Computed values

Calculations on orthorhombic BiAuNaCs [Ama2, no. 40] with LDA yield a cell volume per atom of 34.9 Å3/atom.
With PBEsol, we obtain for rhombohedral BiInLi₂Cl₆ [R3̄, no. 148] a lowest zone-center optical phonon frequency (negative if imaginary) of 41.32 cm^-1, an ε∞ (isotropic average) of 3.730, an orientationally averaged refractive index in the long-wavelength limit of 1.931 and a ne − no of 0.015.
Calculations on rhombohedral RhGdH₆ [R3̄m, no. 166] with SevenNet-0 (machine-learned potential) yield a heat of formation of -0.43 eV per atom.
Calculations on Ti2TaRe3 [P3m1] with r2SCAN yield a DOS near EF (about ±0.2 eV) of 0.637 states/eV per atom, a Drude plasma energy ħω_p averaged over directions of 4.571 eV, a ħω_p,ab of 4.655 eV, an ωp ∥ c of 4.397 eV, a directionally averaged resistivity–mean free path product of 11.21 10⁻¹⁶ Ω m² and a product of resistivity and electron mean free path in the ab plane of 10.87 10⁻¹⁶ Ω m².
With PBEsol+D3(BJ), we obtain for tetragonal GaAl₂CuLa [I4mm, no. 107] a DOS near EF (about ±0.2 eV) of 0.275 states/eV per atom.
With r²SCAN+SOC, we obtain for rhombohedral ordered HgSe₀.₈Te₀.₂ [R3m, no. 160] a heat of formation of -0.26 eV per atom.
Calculations on rhombohedral BAl₃AsSb₃ [R3m, no. 160] with PBEsol yield a heat of formation of 0.05 eV per atom.
With MACE-MPA-0 (machine-learned potential), we obtain for monoclinic AlGaBSbP₂ [C2, no. 5] a cell volume per atom of 19.9 Å3/atom.
With rVV10, we obtain for trigonal Re₃TaS₄Se₄ [P3m1, no. 156] a mass per unit volume of 8.026 g/cc, an avg. NN distance rNN of 2.506 angstrom, a length of lattice vector a of 3.393 angstrom, a lattice parameter c of 24.57 angstrom and a mean distance d_avg of the 6 nearest atoms from the Re site of 2.473 angstrom.
With HISS, we obtain for tetragonal Au₃V [P4/mmm, no. 123] (on the lattice of NbAu3) a calculated bandgap of 0.00 eV.
With PBEsol, we obtain for Zr2InC [Cm] a cell volume per atom of 17.9 Å3/atom.
Calculations on NaMgP [F-43m] (on the lattice of NaMgAs) with HSE06 yield a calculated smallest valence-to-conduction band gap at the same k-point of 1.938 eV.